{"compound": "a free-standing (100) film of 8 cation layers cut from tetragonal (P42/nmc) ZrO2", "system": "indexed on a 3.6 × 3.6 × 5.2 Å cell, 2×1 cell, bare", "method": "r2SCAN+rVV10", "remark": "not checked against measurements; it may have no barrier to the lower form; only metastable", "mean bond length of O bound to 1 cation (at the face with the higher vacuum level) [Å]": 1.75, "mean Bader charge of O bound to 1 cation (at the face with the higher vacuum level) [e]": -1.05, "mean bond distance from O to its 2 nearest-neighbor cations at the surface where the vacuum level is higher [Å]": 2.07, "average net Bader charge of O with 2 cation neighbors at the face with the higher E_vac [e]": -1.31, "mean bond distance from O to its 3 nearest-neighbor cations at the surface where the vacuum level is higher [Å]": 2.12, "average net Bader charge of O with 3 cation neighbors at the face with the higher E_vac [e]": -1.31}